First-principles data

unsupported 8-cation-layer HfO<sub>2</sub> (001) slab cleaved from the monoclinic P21/c phase, double-sided H<sub>2</sub>O adsorption, 2 per side per 26 Å² cell by r²SCAN+rVV10 (remark: not checked against measurements; sensitive to the arrangement of H; the k-mesh can miss a band edge) → ionisation potential averaged over the two faces 6.32 eV, electron affinity referenced to the mean vacuum level of the two surfaces 1.71 eV, computed band gap E<sub>g</sub> (counting any surface states) 4.61 eV